Computed values

At the HSE06+D3(BJ) level, the titanium tin sulfide Ti2Sn3S10 (P-3m1) shows a B_0 of 46 GPa. At the GGA-PBEsol level, TlPbTeBr (R3m) shows a B_0 of 28 GPa. According to GGA-PBEsol, the yttrium rhodium cobalt phosphide YRhCoP2 (I-4m2) (remark: not the ground state) has a B_0 of 164 GPa. At the SevenNet-l3i5 (machine-learned potential) level, ordered CdSe0.8Te0.2 (I4/m) shows a B_0 of 60 GPa. According to PET-MAD-S 1.6 (machine-learned potential), the strontium titanium nitride SrTiN2 (R-3m) has a B_0 of 170 GPa. At the PET-OMat-S (machine-learned potential) level, Sr2Pd3 intermetallic (Immm) shows a B_0 of 60 GPa. At the PET-MAD-S 1.6 (machine-learned potential) level, NbRh2Al3 (P4/mmm) shows a B_0 of 167 GPa. At the PET-MAD-S 1.6 (machine-learned potential) level, SrThF6 (R-3) shows a B_0 of 32 GPa. At the GGA-PBEsol level, Ta4GeC2P (P-6m2) shows a B_0 of 241 GPa. At the GGA-PBEsol level, half-Heusler ZrNiGe shows a B_0 of 152 GPa. At the PET-MAD-S 1.6 (machine-learned potential) level, BaScMg intermetallic (Imma) shows a B_0 of 22 GPa. At the GGA-PBEsol level, In2AlNAs2 (P3m1) shows a B_0 of 74 GPa.